DFT results

- wurtzite Al0.75Sc0.25N with 16.7% Ga on the cation sublattice, 0 GPa, Al28Sc12Ga8N48 quasirandom supercell, single configuration: r2SCAN+rVV10 volume per cation 22.79 Å³, ratio of lattice constants c/a 1.565, ⟨u⟩ 0.3883
- polar orthorhombic (Pca21) HfO2, (011) film at -3% biaxial strain, uniform polarization reversal with oxygen crossing the cation planes, through Pbcm: r2SCAN+rVV10 volume per cation site (TS) 31.56 Å³, calculated electronic band gap (at the transition state) 5.00 eV